optPBE-vdW predicts that La2Cu4As3 (space group I-4m2, tetragonal) has an electronic density of states near the Fermi level (within about 0.4 eV) of 0.474 states/eV per atom.
HSE12s predicts that Hf substituting for Ta in Ta2AlC MAX phase (space group P63/mmc) (1 in 16) has an electronic density of states near the Fermi level (within about 0.4 eV) of 0.252 states/eV per atom.
HSE06 hybrid DFT gives Cr16Si2Al9 (space group Fmm2, orthorhombic) (large pair separation) an electronic density of states near the Fermi level (within about 0.4 eV) of 0.456 states/eV per atom.
WC predicts that strontium on the lanthanum site (Sr_La) (site 1 of 2) in La3TiPd12 (space group P4/mmm, tetragonal) (on 1 of 6 sublattice sites) has an electronic density of states near the Fermi level (within about 0.4 eV) of 0.366 states/eV per atom.
MS-PBEl predicts that BaHf4S8 (space group R-3m, rhombohedral) has an electronic density of states near the Fermi level (within about 0.4 eV) of 0.334 states/eV per atom.
DFT (PBEsol) gives boron on the carbon site (B_C) (site 1 of 3) in Ti4MoC5 (space group R-3m, rhombohedral) (on 1 of 20 sublattice sites) an electronic density of states near the Fermi level (within about 0.4 eV) of 0.275 states/eV per atom.
DFT (PBEsol) predicts that fluorine on the oxygen site (F_O) in cubic spinel CuRh2O4 (on 1 of 16 sublattice sites) (remark: doubtful: the cells may be in different spin or electronic states, so their differences needn't come from the stated change) has an electronic density of states near the Fermi level (within about 0.4 eV) of 0.809 states/eV per atom.
optB88-vdW predicts that CdI2-type HfTe2 has an electronic density of states near the Fermi level (within about 0.4 eV) of 0.227 states/eV per atom.
optPBE-vdW predicts that La2Ni3CuAs4 (space group P-4m2) has an electronic density of states near the Fermi level (within about 0.4 eV) of 0.401 states/eV per atom.
r2SCAN+SOC predicts that neutral nitrogen at an interstitial site (N_i) in Ba2S (space group P4/nmm, tetragonal) (24-atom supercell) has an electronic density of states near the Fermi level (within about 0.4 eV) of 0.689 states/eV per atom.
r2SCAN meta-GGA predicts that copper on the palladium site (Cu_Pd) in Pd2AuAl (space group P4/mmm, tetragonal) (on 1 of 16 sublattice sites) has an electronic density of states near the Fermi level (within about 0.4 eV) of 0.304 states/eV per atom.
rev-vdW-DF2 predicts that a neutral missing strontium atom (v_Sr) in Sr2MgIr3Sb4 (space group P-4m2, tetragonal) (30-atom supercell) has an electronic density of states near the Fermi level (within about 0.4 eV) of 0.571 states/eV per atom.
DFT (PBEsol) gives sulfur on the nitrogen site (S_N) (site 3 of 3) in Nb2Mo3N5 (space group P-6m2, hexagonal) (on 1 of 20 sublattice sites) an electronic density of states near the Fermi level (within about 0.4 eV) of 0.413 states/eV per atom.
optPBE-vdW predicts that LaTi7Ni4 (space group Cm, monoclinic) (two dopants in close proximity) has an electronic density of states near the Fermi level (within about 0.4 eV) of 1.347 states/eV per atom.
optB88-vdW gives Mg substituting for Zn in La2CoZnBi (space group P4/mmm) (1 in 6) an electronic density of states near the Fermi level (within about 0.4 eV) of 0.440 states/eV per atom.
DFT (PBEsol) gives a neutral C vacancy (next to 5 Hf and 1 Zr) in HfZrCN (space group P4mm) (48-atom cell) an electronic density of states near the Fermi level (within about 0.4 eV) of 0.253 states/eV per atom.